Simulation summary

According to r2SCAN, Ti2Rh6B (Fm-3m, No. 225) has an average DOS within approximately ±0.2 eV of the Fermi level of 0.562 states/eV per atom.

At the vdW-DF2 level, the (001) surface of TiTa5W6 (Immm) (6.8 Å film) shows an average DOS within approximately ±0.2 eV of the Fermi level of 1.010 states/eV per atom.

According to HSE12s, a (110)-oriented Mg4MnPd5 surface (P4/mmm, No. 123) (6.4 Å film) (remark: not the ground state; doubtful) has an average DOS within approximately ±0.2 eV of the Fermi level of 0.439 states/eV per atom.

According to BLYP, a (0001)-oriented AgCu8 surface (R-3, No. 148) (6.3 Å film) has an average DOS within approximately ±0.2 eV of the Fermi level of 0.270 states/eV per atom.

At the PBEsol level, a (001) film of Pd6NiAl2 (about 12 Å thick ({110} on the underlying tetragonal axes), with Ga for the outermost Al) shows an average DOS within approximately ±0.2 eV of the Fermi level of 0.683 states/eV per atom.

At the SG4 level, the (110) surface of CaNiGa2 (Cmcm) (11.2 Å film) shows an average DOS within approximately ±0.2 eV of the Fermi level of 0.520 states/eV per atom.

At the PBEsol level, a (110)-oriented Hf3SiN surface (Cmcm, No. 63) (12.9 Å film) shows an average DOS within approximately ±0.2 eV of the Fermi level of 0.637 states/eV per atom.

According to rev-vdW-DF2, a thin (11-20)-oriented layer of CaAuAs (about 11 Å thick (on the ordered crystal's own axes), with Bi for the outermost As) has an average DOS within approximately ±0.2 eV of the Fermi level of 0.290 states/eV per atom.

At the HISS level, the (001) surface of Mn6Co5Pt (Immm) (12.1 Å film) (remark: doubtful: the cells may be in different spin or electronic states, so their differences needn't come from the stated change) shows an average DOS within approximately ±0.2 eV of the Fermi level of 0.348 states/eV per atom and a spin polarization near the Fermi level of -31.86 %.

According to rev-vdW-DF2, a (101)-oriented Sc3Rh2Al surface (P4/mmm, No. 123) (12.3 Å film) (remark: doubtful) has an average DOS within approximately ±0.2 eV of the Fermi level of 0.653 states/eV per atom.

According to PBEsol, a (11-20)-oriented IrCo2Pt surface (R-3m, No. 166) (13.2 Å film) has an average DOS within approximately ±0.2 eV of the Fermi level of 1.433 states/eV per atom, a spin polarization near the Fermi level of -19.35 % and a maximum site-projected spin moment of 1.923 Bohr magnetons.

At the HSE06 level, the (111) surface of Nb (Fd-3m) (11.0 Å film) shows an average DOS within approximately ±0.2 eV of the Fermi level of 0.553 states/eV per atom.

According to r2SCAN+SOC, a (001)-oriented Mg3RhGa2 surface (Immm, No. 71) (7.7 Å film) has an average DOS within approximately ±0.2 eV of the Fermi level of 0.497 states/eV per atom.

According to r2SCAN, Sc3AgIn2 (P4/mmm, No. 123) has an average DOS within approximately ±0.2 eV of the Fermi level of 0.715 states/eV per atom.

At the mBEEF level, Ga3BNAs3 (Cm, No. 8) shows an average DOS within approximately ±0.2 eV of the Fermi level of 0.053 states/eV per atom.

At the r2SCAN level, ScZr2Rh4Zn (R-3m) shows an average DOS within approximately ±0.2 eV of the Fermi level of 0.587 states/eV per atom.